Simulation summary

PBE run on rock-salt ZrC (space group Fm-3m), (001) surface, 9.3 Å film finished: density of states within about 0.2 eV of the Fermi energy = 0.180 states/eV per atom
PBEsol run on FeNi2Pt (space group Pmmm, no. 47), (1 1 0) face, 8.4-Å-thick slab finished: WF = 5.2 eV
PET-OMat-S (machine-learned potential) run on BiLi3 (space group P63/mmc, no. 194), (10-10) face, 8.3-Å-thick slab finished: specific surface energy = 0.8 J/m²
PBEsol run on BFe (space group Pnma, no. 62), (0 0 1) face, 4.0-Å-thick slab finished: density of states within about 0.2 eV of the Fermi energy = 0.412 states/eV per atom, spin polarization near the Fermi level = -34.08 %, largest on-site spin moment = 2.309 μB
r²SCAN run on Pt2Mo-type VNi2 (space group Immm), (001) surface, 15.0 Å film finished: density of states within about 0.2 eV of the Fermi energy = 1.058 states/eV per atom
revTPSS run on GaN3Sc2 (space group Immm, no. 71) (remark: doubtful: it includes the strain energy of another functional's geometry) finished: enthalpy of formation = -1.3 eV per atom
PBE+D3(BJ) run on 3R-MoS2 (space group R3m, no. 160), indium-on-molybdenum substitution, 1 out of 12 finished: computed largest energy gap near the Fermi level = 0.751 eV, computed occupied-unoccupied gap = 0.000 eV
PBEsol run on nickeline (NiAs) (space group P63/mmc), (10-10) surface, 12.5 Å film finished: specific surface energy = 1.0 J/m²
PBE run on CaLi2 (space group I4/mmm, no. 139), (1 0 0) face, 13.3-Å-thick slab (remark: doubtful: it includes the strain energy of another functional's geometry) finished: specific surface energy = 0.5 J/m²
r²SCAN run on CuS2Zn (space group P3m1, no. 156), (11-20) face, 9.4-Å-thick slab finished: WF = 6.0 eV
PBEsol run on N5Nb3PTa3 (space group C2, no. 5) finished: enthalpy of formation = -1.1 eV per atom
PBE run on NiPdSi2 (space group Pmn21, no. 31), (1 0 0) face, 10.1-Å-thick slab finished: avg. NN distance rNN = 2.317 Å, film thickness measured between the outermost atomic centers = 8.435 Å, separation of the closest pair of atoms = 2.219 Å